DFT results

Hg on Pd's site in amorphous Pd78Cu6Si16, mean over sites by RPBE on r2SCAN geometries (remark: the same calculation in r2SCAN missed its lab check; a learned potential made the glass; only 2 sites gave a value; sites were chosen for an easy hop of the host's atom) => activation energy offset from palladium self-diffusion by vacancy hopping (migration energy difference minus vacancy binding energy) -0.27 eV
substitutional Pt on the Pd site in amorphous Pd₇₈Cu₆Si₁₆, mean over sites by RPBE on r2SCAN geometries (remark: the same calculation in r2SCAN missed its lab check; a learned potential made the glass; some hops end in hardly any well; sites were chosen for an easy hop of the host's atom) => activation energy offset from palladium self-diffusion by vacancy hopping (migration energy difference minus vacancy binding energy) 0.11 eV
substitutional Pb on the Pd site in amorphous Pd₇₈Cu₆Si₁₆, mean over sites by RPBE on r2SCAN geometries (remark: the same calculation in r2SCAN missed its lab check; a learned potential made the glass; only 1 site gave a value; sites were chosen for an easy hop of the host's atom) => activation energy offset from palladium self-diffusion by vacancy hopping (migration energy difference minus vacancy binding energy) -0.23 eV
substitutional Al on the Pd site in amorphous Pd₈₀Si₂₀, mean over sites by RPBE on r2SCAN geometries (remark: the same calculation in r2SCAN missed its lab check; a learned potential made the glass; some hops end in hardly any well; some hops differ from the host atom's; sites were chosen for an easy hop of the host's atom) => activation energy offset from palladium self-diffusion by vacancy hopping (migration energy difference minus vacancy binding energy) -0.07 eV
substitutional W on the Pd site in amorphous Pd₈₀Si₂₀, mean over sites by PBEsol on r2SCAN geometries (remark: the same calculation in r2SCAN missed its lab check; a learned potential made the glass; only 2 sites gave a value; sites were chosen for an easy hop of the host's atom) => activation energy offset from palladium self-diffusion by vacancy hopping (migration energy difference minus vacancy binding energy) 0.60 eV
substitutional Ir on the Pd site in amorphous Pd₈₀Si₂₀, mean over sites by r2SCAN (remark: this method missed its lab check; a learned potential made the glass; other atoms move most in some hops; some hops don't start from their lowest state; some hops differ from the host atom's; sites were chosen for an easy hop of the host's atom) => activation energy offset from palladium self-diffusion by vacancy hopping (migration energy difference minus vacancy binding energy) 0.07 eV